When a surface Hf atom (bonded to 6 O and F; 3.5 Å below the surface's top heavy atom; one of 2 alike) of amorphous HfO₂ with a surface fluorine density of 6.7 nm⁻² is calculated with r²SCAN on r²SCAN+rVV10 geometries (remark: one small patch, and a learned potential made the glass; the surface is metastable, as it has a lower form), the initial-state Bader charge of Hf (no core hole) is 2.66 e, the Q_Bader of Hf (final state, incl. core-hole charge) is 2.80 e and the spread of the Hf 4f7/2 initial-state shifts across like atoms (highest minus lowest) is 0.32 eV.
When the Hf_Si–Va_Si pair in α-quartz O₂Si (P3₂21) (charge 0, atom: Hf with 6 O at 1.89 to 2.77 Å, part of the defect) is calculated with DFT (r2SCAN), the ground-state partial charge on hafnium from Bader analysis is 2.65 e.
When the Va_Hf defect in zircon-type HfO₄Si (charge -2, atom: Hf with 7 O at 1.96 to 2.22 Å, 3.6 Å from the defect) is calculated with DFT (r2SCAN), the ground-state partial charge on hafnium from Bader analysis is 2.71 e and the Bader charge difference Δq of Hf (defective minus pristine crystal) is -0.03 e.
We ran DFT (r2SCAN) on the F_O–Hᵢ pair in HfO₄Zr (Pc) (0 charge state, polar o-phase, Hf and Zr ordered on alternate (001) planes, O site with O–Zr = 2.04–2.16 Å (×2) and O–Hf = 2.13 Å (×1)) and found that its Bader charge of one Hf atom 2.9 Å from the defect center is 2.60 e, its Bader charge of one O atom 3.0 Å from the defect center is -1.33 e, its q_Bader(O) averaged over 2 atoms 3.2 Å from the defect center is -1.33 e, its Bader charge of one Zr atom 3.2 Å from the defect center is 2.67 e, its Bader charge of one O atom 3.3 Å from the defect center is -1.31 e and its Bader charge of one O atom 3.4 Å from the defect center is -1.31 e.
When a Hf atom (in Cl3Hf; bonded to 3 Cl, and to 3 O of the surface) of the adsorbed product of the step O-H* + HfCl4 → O-HfCl3* + HCl on OH–Si(111) with 100% coverage of the atop sites (θ = 0.87 nm⁻²) is calculated with r²SCAN on r²SCAN+rVV10 geometries (remark: an idealized termination; the product may have lower forms; less sure, as electrons probably drifted into a level that the hole pulls down), the Q_Bader of Hf (final state, incl. core-hole charge) is 2.54 e and the Bader electrons gained by the adsorbate upon core-hole creation (overestimates the charge transfer) is 0.43.
We ran DFT (r2SCAN) on the Hf_Si defect in Si₂Ti (Fddd) and found that its Hf Bader charge is 0.98 e, its Hf site moment, m(Hf) is 0.0 μ_B, its relaxation volume is 11.6 Å3, its d_min(Hf-Si) is 2.67 Å and its d_min(Hf-Ti) is 2.68 Å.
When a Hf atom (bonded to 7 O at 2.02 to 2.49 Å; 2.4 Å from the defect's centre; 3.0 Å into the amorphous HfO2 from the electrode's outer plane) at an O vacancy (2.0 Å into the amorphous HfO2 from the electrode's outer plane) in a stack of TaN(001)/amorphous HfO₂/TaN(001) with an excess of 4.8 O atoms nm⁻² is calculated with DFT (r2SCAN) (remark: one small model of the interface; the stack has a lower, rebuilt form; includes a wider rearrangement of the stack; atoms move off their sites; a lower structure may be missing), the ground-state atoms-in-molecules (AIM) charge on Hf is 2.72 e and the number of extra electrons on the core-ionised atom in bands within approximately 1 eV of the Fermi level is 0.54.